When an In atom (bonded to 5 O; 3.12 Å from the defect) at interstitial H (charge -1; as H on metal; nearest metals Ga at 1.6 Å, Ga at 2.1 Å, In at 3.1 Å, Ga at 3.3 Å and Ga at 3.4 Å) in amorphous In-Ga-Zn-O (In:Ga:Zn = 1:4:1) is calculated with r²SCAN (remark: such values missed their lab check, which had only other elements; a learned potential made the glass; usually not the lowest form at this charge; includes a lasting rearrangement of the glass), the C_Q (e²qQ/h) of ¹¹⁵In is 116 MHz and the electric-field-gradient (EFG) asymmetry η is 0.56.

We ran rev-vdW-DF2 on r2SCAN+rVV10 geometries on the reaction Si-H + HCl → Si-Cl + H2 of one molecule with one Si-H bond in hydrogenated amorphous silicon, with 10% H (modelled as H12Si108) (at one 1.5 Å bond picked as typical, with the attacked Si bonded to H at 1.50, Si at 2.33, Si at 2.35 and Si at 2.48 Å, and the leaving H to 1 Si) (remark: the same calculation in r2SCAN+rVV10 missed its lab check on reaction energies; a learned potential made the glass; some cells of the glass have a lower form) and found that its reaction energy (relative to the gas-phase molecule and pristine glass, by-product in the gas phase, negative if exothermic) is -0.49 eV.

When the gas-phase ligand exchange MoO2(acac)2 + SiH3N(CH3)2 → MoO2(N(CH3)2)(acac) + SiH3OC(CH3)(CHC(CH3)(O)) (acac: acetylacetonate) is calculated with r2SCAN-D4//ωB97X-D3(BJ) (remark: not checked against measurements), the singlet TS enthalpy at 298 K with respect to the isolated reactants (step 1 of 2) is 69.3 kJ mol⁻¹.

When oxygen-vacancy–hydrogen complex near the interface of an amorphous ZrO2 film on amorphous SiO2 (at a depth of 0.3 Å in amorphous ZrO2 from interface 1) is calculated with r²SCAN (remark: one site in one model; the passivant doesn't stay bonded at the defect; includes a wider rearrangement of the stack; the same calculation in HSE06 missed its lab check), the +3/+1 trap level above the valence band edge of amorphous ZrO2 is 1.94 eV.

We ran harmonic transition-state theory on optB88-vdW//rev-vdW-DF2 on the reaction IrCp(CO)2* → Ir(cyclo[CCHCHCHCH])(CO)2* + H* on Ir(111) (remark: the same calculation in rev-vdW-DF2 missed its lab check on barriers; an adsorbate's ring lies on the surface, and has nearly left its metal) and found that its log10(k_f/s⁻¹) at 200 °C is 5.9, its log10(k_f/s⁻¹) at 300 °C is 7.2, its log10(k_f/s⁻¹) at 400 °C is 8.2 and its lg(k_rev/s⁻¹) at 300 °C, site-normalised, unit coverages is 3.3.

We ran CCSD(T)//ωB97X-D3(BJ) on the gas-phase dissociation Fe(CO)2(NO) → Fe(CO)(NO) + CO (remark: not checked against measurements; some of this molecule's thresholds have a large triples correction) and found that its ΔE_diss(0 K) is 1.37 eV.

When CH3OH(ads) → CH3O(ads) + H(ads) on acetylacetonate-covered Mo(321) (1.8 ligands/nm²) (1.67 nm² cell, acac: acetylacetonate) is calculated with harmonic transition-state theory on r2SCAN+rVV10//rev-vdW-DF2 (remark: the same calculation in rev-vdW-DF2 missed its lab check on clean surfaces' barriers; the layer has a lower arrangement that the search missed; any barrier to entering the layer is left out), the log10 γ (reaction probability per gas-phase collision with the surface, no blocking by the layer, 300 °C) is 0.0.

We ran HSE06 on a Ge dangling bond (backed by two Si and one Ge) with added OH near the interface of SiO2 on relaxed Si0.5Ge0.5(001) (0.5 Å into the Si0.5Ge0.5 from interface 2) (remark: one site in one model; the passivant doesn't stay bonded at the defect; the defect moves or rebonds away from this site; its rebonding leaves an atom further out short of a bond) and found that its net spin magnetic moment in charge state -2 is 0.00 μB.

When the etch step *TaO + *F → TaOF(g) (the Ta is an adatom, and takes F from the terrace) on Ta(110) with its terrace covered by 3.3 F per nm² (1.23 nm² supercell) is calculated with rev-vdW-DF2//r2SCAN+rVV10 (remark: not checked against measurements; a higher saddle may lie on the way), the activation barrier is 0.50 eV, the reverse barrier from the adsorbed products is 0.83 eV and the highest overall barrier between any state and a later state, with the desorption step counted is 5.27 eV.

We ran ωB97M-V//r2SCAN+rVV10 on the reaction Hf(tfac)3* + F* → Hf vacancy + HfF(tfac)3(g) (tfac = trifluoroacetylacetonate) at a top Hf atom (originally bonded to 6 F) on HfF4(100) surface (1.52 nm² supercell) (remark: not checked against measurements; a state may be metastable; crowded by its periodic images) and found that its desorption energy of the etching product is 4.46 eV.

We ran r2SCAN+rVV10 on initially clean Si(111)-(2×2) adatom–rest-atom surface after adsorption of 19.5 F atoms per nm² (1.53 nm² supercell) (remark: a rebuilt layer, which a real surface needn't reach) and found that its mean Bader charge on the unmodified surface, lifted Si bonded to 3 added F is 0.28 e, its avg. d(Si–Si) of intact backbonds before modification (lifted surface Si bound to 3 added F) is 2.403 Å and its mean length after the modification step of the back bonds to silicon that remain intact, at a lifted surface silicon atom bonded to 3 of the added fluorine atoms is 2.317 Å.

When the initially bare rutile TiO2(110) surface at HBr coverage of 5.2 nm⁻² (1.15 nm² supercell) is calculated with r2SCAN+rVV10 (remark: a rebuilt layer, which a real surface needn't reach; from a provisional projection; sensitive to the slab's thickness), the mean ICOHP in the starting surface of the titanium–oxygen back bonds that remain intact, surface Ti subsequently bonded to 1 added Br is -4.24 eV.

When Cd on Si's site in 4H-SiC [P63mc] (4H polytype, charge +1, spin 3/2, on the hexagonal site of Si, about C3v symmetry, nucleus: C with 4 Si at 1.88 to 1.89 Å, 2.88 Å from the atom with the most spin, mean of 6 alike) is calculated with r2SCAN on HSE06 geometries (remark: in a test radical the isotropic part was over 25% off the all-electron value), the ¹³C isotropic hyperfine parameter a_iso is 5.00 MHz and the b(¹³C) (where A∥ = a + 2b) is 2.29 MHz.

When the reaction TiCp2* → Ti(cyclo[CCHCHCHCH])(Cp)* + H* on Si/Ti-terminated Ti5Si3(0001) is calculated with harmonic transition-state theory on rev-vdW-DF2 (remark: this method missed its lab check on barriers; the program warned about an electronic state; an adsorbate's ring lies on the surface, and has nearly left its metal), the lg(k_rev/s⁻¹) at 300 °C, site-normalised, unit coverages is -4.0.

We ran rev-vdW-DF2 on the surface step CoH(PF3)4(ads) → CoH(PF3)3(ads) + PF3(ads) on Co/Si-terminated CoSi(100) with a preadsorbed I coverage of 3.8 nm⁻² (supercell area of 1.56 nm²) (remark: this method missed its lab check on clean surfaces' barriers; the search may have missed a lower arrangement of the layer) and found that its transition-state energy relative to the adsorbed reactant is 1.33 eV and its E_TS relative to the gas-phase reactant is 0.62 eV.

When scandium at the coincidence-lattice interface of copper (111) with the nitrogen-terminated (111) face of TiN (one solute atom per 0.66 nm², with TiN strained -2.4% and -2.4% to fit a 4:3 surface-cell match at 30° rotation) is calculated with r²SCAN (remark: not checked against measurements; an idealized interface, with no sites tried inside the TiN; the two sides sheared, so it depends on the coverage), the E_seg,FS (solute, bulk Cu substitutional site to Cu fracture surface, negative if bound) is -0.54 eV.